crystal	symmetry	functional	shear modulus [GPa]	Young's modulus [GPa]
CrB-type strontium monosilicide	Cmcm, No. 63	r²SCAN	34	82